Simulation summary

Formula; Case; Method; Remark; ΔE^f (q = +1, EF = Ev, hydrostatic, ΔV/V0 = +1.5%) [meV]; E_form(ε_biax = +2%) − E_form(ε_biax = 0), (001) plane, q = +1, EF = EV [meV]; Formation energy at +1% strain under [100] uniaxial stress relative to the unstrained crystal, charge state +1, energetically most favourable orientation, Fermi level at the valence band maximum [meV]
beta-trisilicon tetranitride; oxygen at an interstitial site (O_i), in its lowest form at each charge; HSE06; "the supercell may bias an open shell's anisotropy; not checked against measurements"; -250; -791; -167